Calculated properties

compound & space group & method & elastic Debye temperature θD [K] \\
\hline
AsFe2LaN & Cmcm, orthorhombic & r²SCAN & 451.5 \\
Sr3AlGaAs4 & Cm & PET-OMat-S (machine-learned potential) & 205.9 \\
Sc3Au3Zn2Sn & Amm2 & PET-MAD-S 1.6 (machine-learned potential) & 261.3 \\
Ca3Ni2Sn4 & C2/m, monoclinic & GGA-PBEsol & 250.8 \\